crystal; symmetry; system; method; total magnetic moment per atom [μB/atom]
Fe3Cu4Ga; No. 123; keeping the Fe3Co4Ga lattice; optB88-vdW; 0.92